DFT results

formula & symmetry & method & electronic density of states near the Fermi level (within about 0.4 eV) [states/eV per atom] \\
\hline
orthorhombic MoWPd$_{4}$ & #59 & r²SCAN & 0.588 \\